DFT results

DFT (r2SCAN) predicts that CsKAl<sub>2</sub>Te<sub>4</sub> (C2, monoclinic) (remark: doubtful: the cell and its end members may not have kept one structure) has an excess enthalpy over a mechanical mixture of C2/c CsAlTe<sub>2</sub> and C2/c KAlTe<sub>2</sub> of 13.89 meV/atom.